Within r2SCAN, Al1 Co2 Cu1 Pt4 (010) (Cm) (thickness t = 6.8 Å) is found to have a net spin moment of 0.62 μB/atom.

Within HSE12s, Mo1 O4 Sm1 (I41/amd) is found to have a net spin moment of 1.00 μB/atom.

Within HSE06, Fe1 Ru3 Zn12 (Amm2) is found to have a net spin moment of 0.25 μB/atom.

Within PBEsol, Fe1 Pd3 (11-20) (R-3m) (thickness t = 6.8 Å) is found to have a net spin moment of 0.96 μB/atom.